We ran G₀W₀@r2SCAN + r2SCAN relaxation energies on Sn on As's site in Al8SbAs7 (F-43m) (an ordered alloy, on the 24g site with 4 Al neighbours at a mean 2.47 Å) (remark: not converged with the cell's size; not checked against measurements) and found that its transition level above valence band (0/-1) is 0.87 eV.